Computed values

| Formula | Symmetry | Case | Theory | Remark | a_iso(⁹¹Zr) [MHz] |
|---|---|---|---|---|---|
| monoclinic zirconium oxide | P21/c | Cl–Y defect pair (Cl_{O}–Y_{Zr}), charge -1, spin 1/2, on the O site with 3 Zr at a mean 2.09 Å, about C1 symmetry, nucleus: Zr with 6 O at 2.09 to 2.29 Å and 1 Cl at 2.46 Å, with the most spin | DD-PBE0 on HSE06 geometries | hardly checked against measurements for such a metal; much of the isotropic part may be the PAW potential's error; the isotropic part is numerically unsure by about 3 MHz; the orbital term is left out, and may be large; the isotropic part lacks core polarization | 67.9 |